At the r2SCAN on HSE06 geometries level, Rh on Hf's site in monoclinic HfO2 in P21/c (charge -2, spin 1/2, about C1 symmetry, nucleus: O with 3 Hf at 2.07 to 2.12 Å, 2.81 Å from the atom with the most spin) (remark: in a test radical the isotropic part was over 25% off the all-electron value) shows an isotropic ¹⁷O hyperfine coupling a of -4.08 MHz and an axial ¹⁷O hyperfine coupling b (A∥ = a + 2b) of -1.13 MHz. According to PBEsol on HSE06 geometries, the Ga_Al–Zn_Al center in wurtzite aluminum nitride in P6_3mc, No. 186 (charge +1, spin 1, about Cs symmetry, nucleus: Al with 4 N at 1.87 to 1.91 Å, 1.91 Å from the atom with the most spin, mean of 2 alike) has a quadrupole coupling eQVzz/h of ²⁷Al of 3.87 MHz and a net spin on the atom (in its Voronoi cell) of 0.001 electrons. At the RPBE//rev-vdW-DF2 level, the reaction Pt(CH2CHCH2)2* → Pt(CH2CHCH2)* + CH2CHCH2* on Si-terminated PtSi(011) (axes b < a < c) precovered with 17.7 Pt per nm² (supercell area of 1.58 nm²) (remark: the surface itself rearranges) shows an activation barrier from the adsorbed reactant of 0.11 eV and an energy of the transition state relative to the gas-phase reactant of -1.40 eV. At the DD-PBE0 level, H_i defect in amorphous Ga-Zn oxide, cation ratio Ga:Zn = 1:5 (remark: a learned potential made the glass; not checked against measurements) shows a standard deviation over samples of the transition level (+1/-1, between each charge's most stable site, counting only the hydride at -1) of 0.14 eV.